According to MACE-MPA-0 (machine-learned potential), CuAgSb2O4 (Pmn21) (remark: doubtful: it relaxed to a cell whose proportions differ from the given one's by over 8%) has a ΔE$_{f}$ of -0.90 eV/atom.
At the vdW-DF2 level, Ge$_{3}$Bi$_{6}$SbAs$_{2}$ (C2/m, No. 12) shows a ΔE$_{f}$ of 0.19 eV/atom.